Formula & Space group & System & Theory & Remark & Result \\
\hline
MgMnVP$_2$O$_8$F$_2$ & P-1, no. 2 & neutral O vacancy (Vac$_\text{O}$) (site 3 of 4), simulation box of 30 atoms & CAM-B3LYP & - & computed gap between filled and empty levels 3.013 eV; net spin moment of the cell 12 μB; largest spin moment on one atom 4.280 μB \\
413 MAX phase Ti$_4$AlN$_3$ & - & B replacing N (BN) (site 2 of 2), doped with 4.17% boron & HSE06 & - & computed gap between filled and empty levels 0.000 eV \\
B2PSb & R3m & neutral F interstitial, 32-atom cell & HSE06 & - & computed gap between filled and empty levels 0.000 eV \\
Sn$_3$Si$_5$C$_2$Ge$_6$ & P1, no. 1 & neutral C vacancy (VC) (next to 4 Si), simulation box of 32 atoms & HSE06 & - & computed gap between filled and empty levels 0.000 eV \\
hexagonal WSi2 & P6222 & Er substituting for W, 1 in 9 & r²SCAN & - & computed gap between filled and empty levels 0.000 eV \\
LaAsP & P2$_1$/c, no. 14 & Ge replacing As (GeAs), doped with 12.5% germanium & WC & - & computed gap between filled and empty levels 0.000 eV \\
WMn$_2$Si & P4/mmm, no. 123 & neutral antisite Mn on the Si sublattice (MnSi), simulation box of 32 atoms & OFR2 & doubtful: the moment doesn't fit the electron count, so bands are partly filled on this k-mesh & computed gap between filled and empty levels 0.000 eV \\
ZrS2I2 & P-1 & neutral I vacancy (site 2 of 2), 30-atom cell & evGW0@r²SCAN & - & computed gap between filled and empty levels 1.272 eV \\
α-PbO2-type SnO$_2$ & Pbcn, no. 60 & Ir replacing Sn (IrSn), 1/8 substitution & DD-RSH-CAM & - & computed gap between filled and empty levels 3.402 eV; net spin moment of the cell 1 μB; largest spin moment on one atom 0.656 μB \\
WMo$_3$S$_4$Te$_4$ & P-6m2, no. 187 & - & HSE06 & - & computed gap between filled and empty levels 0.000 eV \\
In$_3$Ga$_9$Al$_{12}$GeAs$_{23}$ & Cm, no. 8 & - & HSE06 & - & computed gap between filled and empty levels 0.000 eV \\
SnSi$_2$Ge$_3$ & P2$_1$, no. 4 & Bi replacing Sn (BiSn), 1/4 substitution & LDA & - & computed gap between filled and empty levels 0.000 eV \\
scheelite-type SrMoO$_4$ & I4$_1$/a, no. 88 & K replacing Sr (KSr), 1/8 substitution & DD-r²SCANH & - & computed gap between filled and empty levels 0.000 eV; net spin moment of the cell 1 μB; largest spin moment on one atom 0.128 μB \\
fergusonite-type YVO$_4$ & - & Nb replacing Y (Nb$_\text{Y}$), 1/4 substitution & B3PW91 & - & computed gap between filled and empty levels 2.146 eV; net spin moment of the cell 2 μB; largest spin moment on one atom 0.923 μB \\
Sr$_3$VSi$_2$O$_8$ & P-3m1, no. 164 & As replacing Si (As$_\text{Si}$), 1/6 substitution & PBEsol & - & computed gap between filled and empty levels 0.000 eV \\
In$_4$Ga$_3$P$_2$As$_5$ & R3m, no. 160 & neutral In vacancy (VIn) (site 3 of 4), simulation box of 42 atoms & r²SCAN & - & computed gap between filled and empty levels 0.000 eV \\
CaV2O5 & Pmmn & - & r²SCAN50 & - & computed gap between filled and empty levels 7.947 eV; largest spin moment on one atom 0.830 μB \\
A-type Y2O3 & P-3m1 & Mn substituting for Y, 1 in 12 & HSE06 & - & computed gap between filled and empty levels 2.524 eV; net spin moment of the cell 4 μB; largest spin moment on one atom 3.727 μB \\
wolframite-type InVO$_4$ & - & Ti replacing In (Ti$_\text{In}$), 1/4 substitution & r²SCAN+D3(BJ) & - & computed gap between filled and empty levels 0.199 eV \\
Al$_6$As$_5$Sb & C222, no. 21 & neutral Al interstitial (Al$_\text{i}$), simulation box of 24 atoms & PBEsol & - & computed gap between filled and empty levels 0.000 eV \\
Cd$_2$HgZnSe$_4$ & P-4m2, no. 115 & neutral Cd vacancy (VCd), simulation box of 32 atoms & HSE06 & - & computed gap between filled and empty levels 0.000 eV \\
Ga$_5$AlAs$_2$Sb$_4$ & Pm, no. 6 & - & mBEEF & - & computed gap between filled and empty levels 0.160 eV \\
ScAlO3 perovskite & Pnma & Co substituting for Sc, 1 in 8 & HISS & - & computed gap between filled and empty levels 3.685 eV; net spin moment of the cell 4 μB; largest spin moment on one atom 3.152 μB \\
FeSO4 & Pnma & neutral Li interstitial, 48-atom cell & LC-ωPBE & - & computed gap between filled and empty levels 4.444 eV; net spin moment of the cell 31 μB; largest spin moment on one atom 3.562 μB \\